compound, symmetry, theory, remark, directionally averaged hole effective mass (harmonic mean) [mₑ]
SOBr₂, "P2₁/m, #11", PBEsol+D3, doubtful, 1.869